## PbZnBa (space group P6$_3$/mmc, #194)
r2SCAN results
mean atoms-in-molecules (AIM) basin volume for Ba: 30.6 Å³
mean atoms-in-molecules (AIM) basin volume for Zn: 25.1 Å³
mean atoms-in-molecules (AIM) basin volume for Pb: 43.4 Å³

## ZnCe$_2$BaS$_5$ (space group I4/mcm, #140)
r2SCAN results
mean atoms-in-molecules (AIM) basin volume for Ba: 26.3 Å³
mean atoms-in-molecules (AIM) basin volume for Ce: 19.6 Å³
mean atoms-in-molecules (AIM) basin volume for Zn: 12.4 Å³
mean atoms-in-molecules (AIM) basin volume for S: 27.3 Å³

## Ac2HgPuO8 (space group P2/m)
r2SCAN results
mean atoms-in-molecules (AIM) basin volume for Hg: 23.8 Å³
mean atoms-in-molecules (AIM) basin volume for Ac: 22.3 Å³
mean atoms-in-molecules (AIM) basin volume for Pu: 12.6 Å³
mean atoms-in-molecules (AIM) basin volume for O: 14.6 Å³

## Bi$_5$Ga$_2$In$_5$ (space group C2/m, #12)
r²SCAN+rVV10 results
mean atoms-in-molecules (AIM) basin volume for In: 26.2 Å³
mean atoms-in-molecules (AIM) basin volume for Ga: 21.8 Å³
mean atoms-in-molecules (AIM) basin volume for Bi: 33.5 Å³

## GaCu$_3$Y$_4$ (space group R$\bar{3}$m, #166)
r2SCAN results
mean atoms-in-molecules (AIM) basin volume for Y: 16.8 Å³
mean atoms-in-molecules (AIM) basin volume for Cu: 24.9 Å³
mean atoms-in-molecules (AIM) basin volume for Ga: 28.6 Å³

## Gd6H2C3O (space group C2/m)
r2SCAN results
mean atoms-in-molecules (AIM) basin volume for Gd: 17.8 Å³
mean atoms-in-molecules (AIM) basin volume for H: 10.6 Å³
mean atoms-in-molecules (AIM) basin volume for C: 18.3 Å³
mean atoms-in-molecules (AIM) basin volume for O: 14.6 Å³

## Li3Mg2F7 (space group Cmc21)
r2SCAN results
mean atoms-in-molecules (AIM) basin volume for Li: 3.1 Å³
mean atoms-in-molecules (AIM) basin volume for Mg: 4.4 Å³
mean atoms-in-molecules (AIM) basin volume for F: 14.1 Å³

## Al$_2$Ni$_9$Ta (space group P4/mmm, #123)
r2SCAN results
mean atoms-in-molecules (AIM) basin volume for Ta: 12.1 Å³
mean atoms-in-molecules (AIM) basin volume for Ni: 12.5 Å³
mean atoms-in-molecules (AIM) basin volume for Al: 5.2 Å³